Calculated properties

formula & system & method & remark & Bader charge of O (ground state) [e] & Bader charge of O (with the core hole, counting its charge) [e] & adsorbate's gain of Bader electrons with the core hole (which overstates the charge transfer) \\
\hline
hydroxylated α-cristobalite SiO$_2$(101) (single silanols, 4.9 OH/nm²) & O atom (in C4H11O2Si; bonded to C and Si; accepting an H bond from O) of the adsorbed product of the step O-Si(nPr)(OMe)2* + H2O → O-Si(nPr)(OH)(OMe)* + MeOH (earlier: Si(nPr)(OMe)3 binds at O-H and loses OMe as MeOH), θ = 0.61 nm⁻² & r²SCAN on r²SCAN+rVV10 geometries & the product may have lower forms & -1.39 & -0.79 & 0.11 \\